Calculated properties

## Cs2Sb3O(PO4)3 (P-1, No. 2)
DFT (r2SCAN) results
conduction-band effective mass: 3.30 m0

## Ca2YMoO6 (P2_1/c, No. 14)
r2SCAN+U results
conduction-band effective mass: 1.20 m0